compound, space group, functional, average electron effective mass [m₀]
TaNbSe2Cl2, Pmn21, DFT-r2SCAN, 0.79
Dion–Jacobson layered perovskite CsLaNb2O7, -, DFT-r2SCAN, 0.57
triclinic niobium trisulphide, -, r²SCAN+rVV10, 0.64
Zn2Al3Sb3Se2, "C2, No. 5", DFT-r2SCAN, 0.13